DFT results

the gas-phase reaction AuCl(CNMe) → AuCl + CNMe, CNMe: methyl isocyanide | a collision-limit estimate on PBE0-D3(BJ) (remark: not checked against measurements) | log10 of an upper bound on the high-pressure rate constant in s⁻¹ at 200 °C -12.2 | log10 of an upper bound on the high-pressure rate constant in s⁻¹ at 300 °C -6.9 | log10 of an upper bound on the high-pressure rate constant in s⁻¹ at 400 °C -3.2
clean (10$\bar{1}$0)-oriented GaN surface, surface Ga atom (bonded to 3 N, and to N of the adsorbate; 0.1 Å above the adsorbate-free surface's top heavy atom) beside the adsorbed product of the step SiMe3(NMe2) → SiMe3* + NMe2*, surface concentration Γ = 1.01 nm⁻² | HSE06 ΔSCF on r²SCAN+rVV10 geometries (remark: its lab check passed, but had no case like this; the product may have lower forms) | Ga 2p3/2 BE shift from the substrate signal 0.21 eV